Computed values

crystal; space group; system; functional; computed bandgap energy [eV]
CaMg₂Bi₂; P3̄m1, trigonal; +1% uniaxial strain along [1-100]; DFT (PBEsol); 0.45
Al2NP; P3m1; at 1.5 GPa; r2SCAN meta-GGA; 0.00